Calculations on W on Al's site in alpha-Al2O3 [R-3c] (net spin 3 μB at charge 0 and 2 μB at charge -1) with HISS (remark: a lower electronic state was found; a lower state was found; such values missed their lab check) yield a spectral width of the emission at T = 0 K (h⁺ capture, initial q = -1) of 0.72 eV.
Calculations on a complex of a substitutional Ge dopant and a substitutional S dopant in diamond cubic silicon (total magnetic moment 0 μB for q = +2 and 1 μB for q = +1) with HISS (remark: such values missed their lab check) yield a spectral width of the emission at T = 0 K (h⁺ capture, initial q = +1) of 0.14 eV.
With r²SCAN, we obtain for a complex of Mg on the Si site and a Si-on-C antisite in 4H-silicon carbide (on the hexagonal site of Si and the quasi-cubic site of C, magnetic moment 1 μB at charge +1 and 0 μB at charge 0, metastable configuration at charge 0) (remark: it has rearranged away from the named sites; one charge is never the lowest (negative U); such values missed their lab check) an emission linewidth at 0 K for electron capture by the +1 charge state of 0.37 eV.
With HSE, we obtain for a complex of C on the O site and an O vacancy in monoclinic gallium oxide (O sites: CN = 3 to Ga, d_avg = 1.91 Å, and CN = 4 to Ga, d_avg = 2.01 Å, M = 1 μB (q = +1), 0 μB (q = 0), metastable at q = 0) (remark: one charge is never the lowest (negative U); the host also self-traps holes; such values missed their lab check) a spectral width of the emission at T = 0 K (h⁺ capture, initial q = 0) of 0.58 eV.
Calculations on a complex of Li on the Ga site and Mg on the Ga site in hexagonal gallium nitride (total magnetic moment 2 μB for q = -1 and 1 μB for q = -2) with HISS (remark: the pair isn't bound at some charges; such values missed their lab check) yield an emission linewidth at 0 K for electron capture by the -1 charge state of 0.49 eV and a spectral width of the emission at T = 0 K (h⁺ capture, initial q = -2) of 0.43 eV.
With r²SCAN, we obtain for Si on Al's site next to a vacancy of N in wurtzite AlN [P63mc] (net spin 1 μB at charge -1 and 0 μB at charge -2, in a metastable form at charge -1) (remark: one charge is never the lowest (negative U); such values missed their lab check) a spectral width of the emission at T = 0 K (h⁺ capture, initial q = -2) of 0.49 eV.
Calculations on a complex of Ca on the Hf site and an O vacancy in monoclinic hafnium oxide (O sublattice position coordinated by 3 Hf atoms, mean separation 2.08 Å, total spin magnetization 0 μB (charge state 0), 1 μB (charge state -1), metastable state of the -1 defect) with DD-r2SCAN (remark: the host also self-traps holes; such values missed their lab check) yield a spectral width of the emission at T = 0 K (h⁺ capture, initial q = -1) of 0.54 eV.
Calculations on Tc on the Zr site in monoclinic zirconia [P2₁/c] (total magnetic moment 1 μB for q = -2 and 2 μB for q = -3) with HSE (remark: the spin is unsure; a lower electronic state was found; one charge is never the lowest (negative U); one vibration describes it poorly; the host also self-traps holes; such values missed their lab check) yield a spectral width of the emission at T = 0 K (h⁺ capture, initial q = -3) of 0.42 eV.
With DD-r2SCAN, we obtain for a complex of F on the O site and a H interstitial in HZO (HfZrO₄) [Pc] (O site, CN = 1 Hf + 2 Zr, ⟨d⟩ = 2.11 Å, M = 1 μB (q = +1) and 0 μB (q = 0), metastable geometry for q = +1) (remark: one charge is never the lowest (negative U); such values missed their lab check) an emission linewidth at 0 K for electron capture by the +1 charge state of 0.63 eV.